Computed values

H-saturated Si(001)-(2×1) with in-plane strain εxx = εyy = −1.5%, neutral Sn atom on Si's site, 2.29 nm² supercell by r²SCAN+rVV10 -> Hirshfeld charge of the Sn atom (in the top atomic layer) 0.17 e, Hirshfeld charge of the Sn atom (in the second atomic layer) 0.09 e, Hirshfeld charge of the Sn atom (in the third atomic layer (between the dimer rows)) 0.09 e, Hirshfeld charge of the Sn atom (in the third atomic layer (under a dimer row)) 0.08 e, Hirshfeld charge of the Sn atom (in the fourth atomic layer (between the dimer rows)) 0.09 e, Hirshfeld charge of the Sn atom (in the fourth atomic layer (under a dimer row)) 0.08 e